Computed values

1. oxygen interstitial near the heterointerface of an amorphous Al₂O₃ film on amorphous InGaZn₄O₇, within amorphous Al₂O₃, 5.1 Å off interface 1, attached to 3 Al in charge state q = 0, to 3 Al in charge state q = -2: r²SCAN (remark: one site in one model; the defect moves or rebonds away from this site; not converged with the cell's size; the same calculation in HSE06 missed its lab check) (-1/-2) charge transition level above the a-InGaZn₄O₇ VBM 1.26 eV